Calculated properties

Calculations on monoclinic Zn₄Mg₅ in C2/m with DFT (r2SCAN) yield an absorption cross section per unit volume of a small sphere in water from 400 to 700 nm of 7.3 μm²/μm³ and an absorption cross section per unit volume of a small sphere in water from 700 to 1350 nm of 2.4 μm²/μm³.
Calculations on monoclinic TaHf₂Se₆ in C2/m with r2SCAN+rVV10 yield an absorption cross section per unit volume of a small sphere in water from 400 to 700 nm of 18 μm²/μm³ and an absorption cross section per unit volume of a small sphere in water from 700 to 1350 nm of 3.1 μm²/μm³.
With DFT (r2SCAN), we obtain for rhombohedral hafnium monophosphide in R3m an absorption cross section per unit volume of a small sphere in water from 400 to 700 nm of 14 μm²/μm³ and an absorption cross section per unit volume of a small sphere in water from 700 to 1350 nm of 4.5 μm²/μm³.
Calculations on monoclinic Au₅Mn₂ in C2/m with DFT (r2SCAN) yield an absorption cross section per unit volume of a small sphere in water from 400 to 700 nm of 16 μm²/μm³ and an absorption cross section per unit volume of a small sphere in water from 700 to 1350 nm of 3.8 μm²/μm³.
Calculations on orthorhombic InNi₂Lu₂ in Cmmm with DFT (r2SCAN) yield an absorption cross section per unit volume of a small sphere in water from 400 to 700 nm of 20 μm²/μm³ and an absorption cross section per unit volume of a small sphere in water from 700 to 1350 nm of 5.8 μm²/μm³.
Calculations on hexagonal Pt₂EuNaP₂ in P6₃/mmc with DFT (r2SCAN) yield an absorption cross section per unit volume of a small sphere in water from 400 to 700 nm of 28 μm²/μm³ and an absorption cross section per unit volume of a small sphere in water from 700 to 1350 nm of 8.3 μm²/μm³.
Calculations on cubic gallium bismide in Fm3̄m with r2SCAN+rVV10 yield an absorption cross section per unit volume of a small sphere in water from 400 to 700 nm of 4.4 μm²/μm³ and an absorption cross section per unit volume of a small sphere in water from 700 to 1350 nm of 1.2 μm²/μm³.
Calculations on cubic IrRh₆Sc in Fm3̄m with DFT (r2SCAN) yield an absorption cross section per unit volume of a small sphere in water from 400 to 700 nm of 11 μm²/μm³ and an absorption cross section per unit volume of a small sphere in water from 700 to 1350 nm of 1.8 μm²/μm³.
With DFT (r2SCAN), we obtain for monoclinic Ag₂Cu₃Pd₄ in C2/m an absorption cross section per unit volume of a small sphere in water from 400 to 700 nm of 21 μm²/μm³ and an absorption cross section per unit volume of a small sphere in water from 700 to 1350 nm of 4.8 μm²/μm³.
With DFT (r2SCAN), we obtain for rhombohedral IrFeTi₂Sb₂ in R3m an absorption cross section per unit volume of a small sphere in water from 400 to 700 nm of 7.7 μm²/μm³ and an absorption cross section per unit volume of a small sphere in water from 700 to 1350 nm of 2.2 μm²/μm³.
Calculations on monoclinic SnTiS₄ in C2/m with r2SCAN+rVV10 yield an absorption cross section per unit volume of a small sphere in water from 400 to 700 nm of 11 μm²/μm³ and an absorption cross section per unit volume of a small sphere in water from 700 to 1350 nm of 2.8 μm²/μm³.
With DFT (r2SCAN), we obtain for TiTaWIr in F-43m an absorption cross section per unit volume of a small sphere in water from 400 to 700 nm of 8.0 μm²/μm³ and an absorption cross section per unit volume of a small sphere in water from 700 to 1350 nm of 2.4 μm²/μm³.
With DFT (r2SCAN), we obtain for YRhGe in Pnma an absorption cross section per unit volume of a small sphere in water from 400 to 700 nm of 15 μm²/μm³ and an absorption cross section per unit volume of a small sphere in water from 700 to 1350 nm of 6.8 μm²/μm³.
Calculations on Heusler InAu₂Y in Fm3̄m with DFT (r2SCAN) yield an absorption cross section per unit volume of a small sphere in water from 400 to 700 nm of 29 μm²/μm³ and an absorption cross section per unit volume of a small sphere in water from 700 to 1350 nm of 2.8 μm²/μm³.
Calculations on tetragonal Ga₂AuTi in P4/mmm with DFT (r2SCAN) yield an absorption cross section per unit volume of a small sphere in water from 400 to 700 nm of 12 μm²/μm³ and an absorption cross section per unit volume of a small sphere in water from 700 to 1350 nm of 5.7 μm²/μm³.
With DFT (r2SCAN), we obtain for hexagonal Ti₆Ge₂Si in P6̄2m an absorption cross section per unit volume of a small sphere in water from 400 to 700 nm of 14 μm²/μm³ and an absorption cross section per unit volume of a small sphere in water from 700 to 1350 nm of 4.2 μm²/μm³.
With r2SCAN+U, we obtain for Ca2NiCoO6 in I4/m an absorption cross section per unit volume of a small sphere in water from 400 to 700 nm of 33 μm²/μm³ and an absorption cross section per unit volume of a small sphere in water from 700 to 1350 nm of 9.8 μm²/μm³.
Calculations on monoclinic Zn₁₁LaGe in C2/m with DFT (r2SCAN) yield an absorption cross section per unit volume of a small sphere in water from 400 to 700 nm of 8.8 μm²/μm³ and an absorption cross section per unit volume of a small sphere in water from 700 to 1350 nm of 2.6 μm²/μm³.
With DFT (r2SCAN), we obtain for rhombohedral AlRh₃Y₂ in R3̄m an absorption cross section per unit volume of a small sphere in water from 400 to 700 nm of 13 μm²/μm³ and an absorption cross section per unit volume of a small sphere in water from 700 to 1350 nm of 4.3 μm²/μm³.
Calculations on Sr3Ca in Pm-3m with DFT (r2SCAN) yield an absorption cross section per unit volume of a small sphere in water from 400 to 700 nm of 79 μm²/μm³ and an absorption cross section per unit volume of a small sphere in water from 700 to 1350 nm of 6.9 μm²/μm³.
Calculations on Y3Pt4Al2 in C2/m with DFT (r2SCAN) yield an absorption cross section per unit volume of a small sphere in water from 400 to 700 nm of 23 μm²/μm³ and an absorption cross section per unit volume of a small sphere in water from 700 to 1350 nm of 5.8 μm²/μm³.
Calculations on Nb7Fe3B8 in P6/mmm with DFT (r2SCAN) yield an absorption cross section per unit volume of a small sphere in water from 400 to 700 nm of 12 μm²/μm³ and an absorption cross section per unit volume of a small sphere in water from 700 to 1350 nm of 4.1 μm²/μm³.
Calculations on Sc2CoAl3 in P63/mmc with DFT (r2SCAN) yield an absorption cross section per unit volume of a small sphere in water from 400 to 700 nm of 15 μm²/μm³ and an absorption cross section per unit volume of a small sphere in water from 700 to 1350 nm of 4.3 μm²/μm³.
Calculations on Sc8Rh in I4/mmm with DFT (r2SCAN) yield an absorption cross section per unit volume of a small sphere in water from 400 to 700 nm of 23 μm²/μm³ and an absorption cross section per unit volume of a small sphere in water from 700 to 1350 nm of 6.2 μm²/μm³.